Computed values

Compound, Space group, System, Theory, Remark, Result
trigonal CuAgIrY₃Mg₃, P3, "neutral iridium antisite on the magnesium site, 27-atom cell, from the pure elements", HSE06, doubtful: it includes the strain energy of another functional's geometry, formation energy E_f -0.38 eV
tetragonal Al₂GaHf, I4/mmm, "cadmium-on-aluminum substitution, 1 in 18", optPBE-vdW, doubtful: it includes the strain energy of another functional's geometry, substitutional energy 0.97 eV
orthorhombic Ag₂Mg₅Ca(100) surface, Immm, 7.2 Å film, PBEsol, -, surface energy γ 0.80 J/m²
orthorhombic GaFeV₂, Ama2, "neutral iron antisite on the vanadium site (site 1 of 2), 32-atom cell, from the pure elements", MACE-MPA-0 (machine-learned potential), -, formation energy E_f 0.19 eV
orthorhombic NiSrGe₂(100) surface, Cmmm, 10.3 Å film, WC, -, calculated band gap 0.00 eV
cubic InAgCa₂, Fm-3m, -, r2SCAN, -, second-order elastic constant C44 32.84 GPa; ν_VRH 0.292; longitudinal wave speed cL in a polycrystal 3.725 km/s; isotropic aggregate VS 2.020 km/s; elastic Debye temperature θD 224.2 K
Mg2Cu, Fddd, "(010) surface, 4.5 Å film", r2SCAN, -, work function φ 3.65 eV
orthorhombic Cd₂MgS₃(100) surface, Cmc2₁, 18.4 Å film, HSE06, -, ionization potential 6.95 eV
tetragonal Ni₂SrSi₂N(100) surface, I4/mmm, 5.7 Å film, r2SCAN, -, calculated band gap 0.00 eV
BAl4PSb2As2, Pm, -, PBEsol, -, mixing energy relative to BAl₄PSb₄ and BAl₄PAs₄ in the R3m structure 21.73 meV atom⁻¹
D022 NbPd3, I4/mmm, "Y substituting for Nb, 1 in 9", r2SCAN, -, electronic density of states near the Fermi level (within about 0.4 eV) 0.444 states/eV per atom
tetragonal Al₃Ag₄, I4mm, "silicon-on-aluminum substitution (site 1 of 3), 1 in 15", HSE06, doubtful, electronic density of states near the Fermi level (within about 0.4 eV) 0.285 states/eV per atom
tetragonal Al₈Ga₄PtPdLa₂, I4/mmm, -, PET-MAD-S 1.6 (machine-learned potential), -, isotropic aggregate VS 3.057 km/s; elastic Debye temperature θD 379.1 K
monoclinic Pt₆Rh₂CoSc₃, C2/m, -, r2SCAN, -, net magnetization 0.23 μ_B/atom
monoclinic AlInScN₃, C2/c, -, HSE06, -, calculated band gap 3.13 eV
triclinic In₂NAs, P1, "neutral fluorine interstitial, 24-atom cell", HSE06, -, calculated HOMO-LUMO gap 0.000 eV
trigonal CdYCsBr₆(11-20) surface, P312, 7.2 Å film, r2SCAN, -, calculated min. direct gap 3.931 eV
tetragonal Pt₇Mo, I4/mmm, "neutral platinum vacancy (next to 12 Pt), 40-atom cell, Pt-rich", OFR2, doubtful: it includes the strain energy of another functional's geometry, formation energy E_f 1.18 eV
orthorhombic CoHfSi₂, Cmcm, -, TASK, -, electronic density of states near the Fermi level (within about 0.2 eV) 0.362 states/eV per atom
Rh2In9, P21/c, -, HSE06, doubtful: it includes the strain energy of another functional's geometry, E_f -0.33 eV per atom
Mo2Ge3, C2/m, "(100) surface, 11.1 Å film", r2SCAN, -, electronic density of states near the Fermi level (within about 0.2 eV) 0.477 states/eV per atom
BaPb2F5I, P4/nmm, "Bi substituting for Pb (4-fold site), 1 in 8", HSE06, -, calculated maximum gap around the Fermi energy 2.579 eV; calculated HOMO-LUMO gap 0.745 eV; net spin magnetization integrated over the cell 1 μB; maximum local spin moment 0.224 μB
Zr4RhGa, I422, -, PET-OMat-S (machine-learned potential), -, second-order elastic constant C44 36.67 GPa; ν_VRH 0.384; longitudinal wave speed cL in a polycrystal 4.452 km/s; isotropic aggregate VS 1.931 km/s; elastic Debye temperature θD 239.1 K
tetragonal NiSi₂, I4/mmm, "cobalt-on-nickel substitution, under -0.75% of biaxial strain in the (001) plane, 1 in 8", SevenNet-0 (machine-learned potential), -, substitutional energy -0.42 eV